crystal	case	method	intrinsic atomic orbital partial charge on the central germanium atom [e]	net atomic charge of the leaving Si from IAO population analysis [e]	Wiberg bond index of the newly formed Ge–O bond
the intermediate in the aqueous cleavage of the Ge-Si bond of GeH2-Si on an edge of a ten-atom cage cut from silicon and capped with H, as on a (100) face, with Si elsewhere (a cluster model of SiGe) by water	3 further explicit waters, in pure water, direct path with no adduct; at this point: with the bond broken and a new group on the center	ωB97M-V/SMD//B3LYP-D4	0.66	-0.35	0.60
the intermediate in the aqueous cleavage of the Ge-Si bond of GeH(SiH3)2-SiH3 (a cluster model of SiGe) by NH2O⁻	3 further explicit waters, etchant at 1 mol/L, direct path with no adduct; at this point: with the bond broken and a new group on the center	ωB97M-V/SMD//B3LYP-D4	0.46	-0.31	0.66